Task: estimate the PBEsol (partly with r²SCAN force constants) + T-matrix and Boltzmann transport result for Sn substituting for Si (SnSi) in zinc-blende GeSi (F-43m, No. 216) (ordered cell, neutral defect density 1e20 cm⁻³) (remark: the same calculation in r2SCAN missed its lab check; the real, disordered material conducts heat much less well).
Answer: κ_lat(200 K) 68.5 W m⁻¹ K⁻¹, κ_lat(400 K) 38.6 W m⁻¹ K⁻¹ and κ_lat(600 K) 27.7 W m⁻¹ K⁻¹

Q: What does rev-vdW-DF2 give for solid Ir(C12H21Si)(C2H4)2 (C12H21Si has SMILES Cc1c(C)c([Si](C)(C)C)[c-](C)c1C) (molecular crystal, space group P-1, Z = 2 in the primitive cell, hypothetical structure based on the Rh analogue)?
A: The dens. is 1.779 g/cm³.

Task: estimate the DFT (r2SCAN) result for an O atom (bonded to 1 In, 2 Ga and 1 Zn; 2.80 Å from the defect) at an O vacancy holding two H (charge +2; as one H on metal and a hydroxyl; the missing O was bonded to 1 In, 1 Ga and 2 Zn; nearest metals Ga at 1.9 Å, Zn at 2.1 Å, Zn at 2.5 Å, In at 2.6 Å and Ga at 3.5 Å) in amorphous InGaZnO4 cooled from the melt at 3 K/ps (remark: such values missed their lab check; a learned potential made the glass; includes a lasting rearrangement of the glass).
Answer: C_Q(¹⁷O) -3.74 MHz and quadrupolar asymmetry 0.66

Q: What does rev-vdW-DF2 give for XeF2 adsorbed on bare NiAl(110) (coverage 1.08 per nm², reacted: split into Xe (unbound) and 2 × F (on Al), 2 Xe-F bonds opened) (remark: the same calculation in r2SCAN+rVV10 missed its lab check)?
A: The energy of reactive adsorption from the gas phase, negative for exothermic adsorption is -6.04 eV.

Task: estimate the ωB97X-D3(BJ) result for gaseous Ir(C5Me5)(CO) (name: carbonyl(pentamethylcyclopentadienyl)iridium) (remark: a ground state's spin is unsure).
Answer: center-to-ligand d_min(Ir–C) 1.863 Å, max. central atom-ligand distance d(Ir-C) 2.244 Å and C-Ir-C5Me5 angle 140 degrees

Q: What does DFT (r2SCAN) give for the coherent (111) twin boundary in carborundum (F-43m, No. 216) (rotation-type twin, normal tensile strain ε⊥ = 3%, enthalpy at the fixed stress of that strain, twin-to-twin separation 36 Å) (remark: not checked against measurements; a shift away from the gap comes only from the repetition; not converged with the faults' spacing)?
A: The calculated BGN is -0.055 eV, the valence-band offset relative to the perfect crystal (positive when the edge is higher) is 0.013 eV and the conduction band minimum relative to that of the pristine bulk is 0.068 eV.

Q: What does RPBE on r²SCAN geometries give for Li migration by the vacancy mechanism in ZrN (Fm-3m) (on Zr's site, paired with a vacancy of Zr, rich limits set by the pure elements or spontaneous vacancies, ignoring other compounds) (remark: the same calculation in r2SCAN missed its lab check; diffusion in real samples may be far faster)?
A: The activation energy for diffusion including vacancy formation in the zirconium-rich limit is 5.12 eV and the activation energy for diffusion including vacancy formation in the nitrogen-rich limit is 3.15 eV.

Task: estimate the DLPNO-CCSD(T)/CBS//B3LYP-D4 plus ωB97M-V/SMD solvation result for the aqueous cleavage of the Si-Si bond of SiH2-SiH2 in the ring SiH2(SiH2)4 (a cluster model of amorphous silicon) by F⁻ (3 further explicit waters, etchant at 1 mol/L, associative path) (remark: this method missed its lab check).
Answer: ΔG of the product complex vs. separated reactants (25 °C) -27.5 kJ/mol